* PdNiAgIn2 (P3m1): r2SCAN meta-GGA heat of formation -0.23 eV per atom
* Pb4Be2S3Se3 (C2/m): DFT (PBEsol) heat of formation -0.46 eV per atom